Simulation summary

## SrBi2O6 in P-31m
PET-OMat-S (machine-learned potential) results
isotropic average of the lattice thermal conductivity tensor at 300 K: 4.573 W m⁻¹ K⁻¹
lattice thermal conductivity κ_⊥ (normal to c) at 300 K: 5.447 W m⁻¹ K⁻¹
lattice thermal conductivity parallel to c (300 K): 2.825 W m⁻¹ K⁻¹
mean phonon thermal conductivity κ_ph at 300 K, excluding phonon-isotope scattering: 4.580 W m⁻¹ K⁻¹

## cesium rubidium selenide (CsRbSe) in P4/nmm, no. 129
PBEsol results
C13: 11.30 GPa
C33: 27.83 GPa
C44: 4.67 GPa
Voigt-Reuss-Hill Poisson ratio ν_VRH: 0.317
longitudinal acoustic velocity (polycrystalline average): 2.342 km s⁻¹
isotropic aggregate V_S: 1.212 km s⁻¹

## titanium tantalum vanadium carbide (Ti2TaV3C4) in C2, no. 5
r²SCAN results
atomic volume: 11.5 Å³ per atom

## SrCa5P3At3 in Cm, no. 8
PBEsol results
enthalpy of formation: -1.41 eV atom⁻¹

## intermetallic Hf2RhAu in P4/mmm, no. 123, on the lattice of Hf2RhZn
LDA results
DOS within ~0.2 eV of E_F: 0.915 states/eV per atom
avg. Fermi velocity v_F: 4.672 10⁵ m/s

## MgZn4Se5 in I-4m2, -1.5% biaxial strain in the (001) plane
r²SCAN results
static dielectric constant ε_0: 8.8

## AgCuHgSnS4 in I-4, no. 82
PET-OMat-S (machine-learned potential) results
Voigt–Reuss–Hill shear modulus: 18.36 GPa
isotropic Young's modulus in the Voigt–Reuss–Hill (VRH) scheme: 49.66 GPa
C11: 70.81 GPa
C12: 50.70 GPa
C13: 47.98 GPa
C33: 68.86 GPa

## Y6In2GaP3 in C2/m, -0.5% biaxial strain in the (010) plane
PBEsol results
remark: without LO-TO splitting
maximum zone-center phonon frequency (no LO-TO splitting): 321 cm-1